Calculated properties

GGA-PBE predicts that a (1 0 0) slab of β-GaAlO3 (C2/m) (film 17.9 angstroms in thickness) has a conduction band minimum below the vacuum level of 3.97 eV.

GGA-PBEsol predicts that a (0 1 0) slab of orthorhombic ZrTiN2 (Pmmn) (film 4.5 angstroms in thickness) (remark: doubtful: it includes the strain energy of another functional's geometry) has a surface formation energy of 1.59 J/m2.

RPBE gives Ga substituting for Al in PtCuAl4 (I422) (1 in 16) an electronic density of states near the Fermi level (within about 0.4 eV) of 0.371 states/eV per atom.

PET-MAD-S 1.6 (machine-learned potential) predicts that a (1 0 0) slab of orthorhombic PtAuSn8 (C222) (film 9.7 angstroms in thickness) (remark: doubtful: the cells may differ in a second way, such as a distortion that only some of them made, so their differences needn't come from the stated change) has a surface formation energy of 0.57 J/m2.